First-principles data

Crystal, Symmetry, Method, Remark, "Energy of mixing ΔE_mix (reference states: SnGeO₃ and SnSiO₃, both in space group Cmcm) [meV atom⁻¹]"
ordered SnSi₀.₅Ge₀.₅O₃, C2/m, r²SCAN0, doubtful: it includes the strain energy of another functional's geometry, 12.57